When unstrained SiC (phase not stated) is measured, the electron mass is 0.6 m_e. rSCAN predicts that 2H-SiC (P63mc) (-0.5% uniaxial strain along [0001]) has an electron effective mass of 0.35 m0. DFT (PBEsol) predicts that trigonal AgYOS (P3m1, No. 156) (remark: doubtful) has an electron effective mass of 0.82 m0. PBE+D3 gives a sheet of Bi2S3 (+1.5% uniaxial strain along a shortest lattice vector) an electron effective mass of 0.15 m0. WC predicts that Sr3Bi2O8 (R-3m) has an electron effective mass of 0.22 m0. PBE+D3(BJ) gives CsPbF2I (Pmmm) an electron effective mass of 0.48 m0. optB88-vdW gives w-BN an electron effective mass of 0.43 m0. LAK predicts that rhombohedral Al2YLuO6 (R32, No. 155) has an electron effective mass of 1.17 m0. DFT (r2SCAN) predicts that an ultrathin sheet of ordered Sn0.5Ge0.5Bi2Te4 has an electron effective mass of 0.12 m0. revPBE+D3(BJ) predicts that trigonal AlGaInAs3 (P3m1, No. 156) has an electron effective mass of 0.04 m0. revPBE gives a sheet of Sn3V2O8 an electron effective mass of 1.41 m0. DFT (PBE) gives rhombohedral PtNa2O6 (R-3, No. 148) (at p = 3 GPa) (remark: doubtful) an electron effective mass of 1.17 m0. DFT (LDA) gives cubic ordered Sn0.5Si0.5O2 (F-43m, No. 216) an electron effective mass of 0.48 m0. r²SCAN+rVV10 predicts that orthorhombic InB5N6 (Amm2, No. 38) (remark: doubtful) has an electron effective mass of 1.20 m0. mBJ predicts that chalcopyrite BeSiN2 (I-42d, No. 122) (-1.6% axial strain in the [001] direction) has an electron effective mass of 0.39 m0. DFT (r2SCAN) gives orthorhombic ordered Ta1.5Nb0.5O5 (Pmm2, No. 25) (+1.5% axial strain in the [001] direction) an electron effective mass of 0.61 m0. WC predicts that orthorhombic ZrSiO4 (Cmmm, No. 65) has an electron effective mass of 0.57 m0. PBE+D3 gives a sheet of In4Ga2Se5S (-1.5% biaxial strain in its plane) an electron effective mass of 0.21 m0. AM05 gives monoclinic V2MgCdO7 (C2, No. 5) an electron effective mass of 2.38 m0. DFT (PBE) predicts that tetragonal MnO2 (P42nm, No. 102) (under biaxial strain of -2% in the (001) plane) has an electron effective mass of 1.18 m0. DFT (PBEsol) gives hexagonal ordered W0.75Mo0.25S2 (P-6m2, No. 187) (+1.5% shear, axes [1-100] and [0001]) (remark: doubtful) an electron effective mass of 0.53 m0. WC gives orthorhombic NbPb2ScO6 (Amm2, No. 38) ((001) plane strained biaxially by -1.5%, remaining dimensions unchanged) (remark: doubtful) an electron effective mass of 0.98 m0. DFT (PBEsol) predicts that SrBaZr2O6 (P4/mmm) (+2.25% shear strain between [001] and [100]) has an electron effective mass of 0.48 m0. revPBE predicts that orthorhombic Ti3Sr2BaO9 (Cmmm, No. 65) has an electron effective mass of 0.59 m0. DFT (PBEsol) predicts that rhombohedral AlScMgO4 (R3m, No. 160) has an electron effective mass of 0.75 m0. DFT (LDA) gives In3TeSeS (Cm) (at 3 GPa) (remark: doubtful: the gap is so narrow that the bands may be inverted) an electron effective mass of 0.08 m0. PBE+U gives tetragonal Ti2SnSr3O9 (P4/mmm, No. 123) an electron effective mass of 0.75 m0. DFT (PBEsol) gives rhombohedral Ge3Si11 (R3m, No. 160) ([0001] axis strained by +1%, remaining dimensions unchanged) (remark: doubtful: the gap is so narrow that the bands may be inverted) an electron effective mass of 0.26 m0. TPSS gives monoclinic Sn2Zn2GeO8 (C2/m, No. 12) an electron effective mass of 0.21 m0. DFT (r2SCAN) predicts that rock-salt LiCl (Fm-3m, No. 225) ((001) plane strained biaxially by +2%, remaining dimensions unchanged) has an electron effective mass of 0.47 m0. DFT (PBEsol) gives orthorhombic TaScBa2O6 (Amm2, No. 38) an electron effective mass of 0.73 m0. optB88-vdW predicts that monoclinic HfO2 (P21/c, No. 14) (cell parameters taken from TiO2) (remark: doubtful) has an electron effective mass of 0.88 m0. GLLB-SC gives a sheet of BiSbSeTe2 (+1.5% uniaxial strain in its plane, at right angles to a shortest lattice vector) an electron effective mass of 0.11 m0.